Computed values

r²SCAN run on NbRuB (Cmcm) finished: shear modulus = 138 GPa, Young's modulus = 352 GPa